| Compound | System | Method | Remark | Phonon frequency (below which 50% of the heat is carried) [THz] | Phonon mean free path (below which 50% of the heat is carried) [nm] |
|---|---|---|---|---|---|
| 4H-carborundum | Ga_{C}, 4H polytype, hexagonal (h) C site, charge +1, 2 unpaired electrons, no free-carrier scattering, 1e20 defects/cm³, 300 K, relaxation-time approximation | PBEsol (partly with r2SCAN force constants) + T-matrix and Boltzmann transport | the same calculation in r2SCAN missed its lab check on dopants that give free carriers; the defect's scattering is probably a little low; leaves out scattering by the defect's spin or reorientation; from a small supercell, whose images affect the defect strongly; sensitive to a small gap between the defect's levels | 2.2 | 1300 |